First-principles data

According to MACE-MPA-0 (machine-learned potential), ordered Hf<sub>0.5</sub>Ti<sub>2.5</sub>Sn<sub>2</sub> (P4/m) (+0.75% equibiaxial strain in (001)) has an average volume per atom of 19.7 Å³ per atom. At the TM level, Al<sub>3</sub>SbAs<sub>2</sub> (P-3m1) (ordering with P3m1 symmetry, 17% of pairs unlike) shows a formation energy from the elements of -0.13 eV/atom. At the r2SCAN meta-GGA level, NaRuBi<sub>2</sub>O<sub>6</sub> (R3) shows a DOS near E<sub>F</sub> (about ±0.2 eV) of 0.517 states/eV per atom. According to PBEsol+DMFT, Ti<sub>4</sub>FeAl<sub>5</sub> (P4/mmm) has a largest paramagnetic-state d-shell local moment at long times of 0.332 Bohr magnetons, a largest instantaneous d-electron local moment of 1.672 Bohr magnetons and a m*/m<sub>band</sub> of 1.347.